ordered In0.2Al0.8P [I-4m2], neutral aluminum on the indium site, 50-atom supercell, elemental reference states
functional: PET-OMat-S (machine-learned potential)
defect formation energy: -0.88 eV

Ag5Al3, slab model of the (100) surface, thickness ≈ 9 Å, indexed as {103} in the underlying tetragonal cell, Pd substituted for the outermost Ag
functional: HSE12
work function: 4.51 eV